Computed values

At the r2SCAN+SOC level, Ru at the Pt position in Pt₂B (space group P6₃/mmc) (on 1 of 16 sublattice sites) shows a substitution energy of 0.32 eV.

According to r2SCAN+D3(BJ), Te at the Se position in Zr₃S₅Se (space group P1) (on 1 of 4 sublattice sites) has a substitution energy of 0.91 eV.

According to AM05, Ge at the O position (5-fold site) in YAlO₃ perovskite (on 1 of 24 sublattice sites) (remark: doubtful: it includes the strain energy of another functional's geometry) has a substitution energy of 12.33 eV.

According to HSE06 hybrid DFT, Hf at the Ti position (next to 12 Mn and 4 Ti) in Ti₃Mn₈Ga (space group P3m1) (on 1 of 9 sublattice sites) (remark: doubtful: the cells may differ in a second way, such as a distortion that only some of them made, so their differences needn't come from the stated change) has a substitution energy of -0.20 eV.